First-principles data

RbVCl6 (space group C2/m) | vdW-DF-C09 | volume: 26.9 Å³/atom
Co₃Ge₂ (space group P4/mmm, no. 123) | SevenNet-0 (machine-learned potential) | volume: 12.0 Å³/atom
MoSeTe (space group P6₃mc, no. 186) | r²SCAN+D3(BJ) | volume: 22.8 Å³/atom
Sc₂CI₂ (space group P3̄m1, no. 164), ε_biax = -1.5% in the (0001) plane | PET-OMat-S+D3(BJ) (machine-learned potential) | volume: 22.1 Å³/atom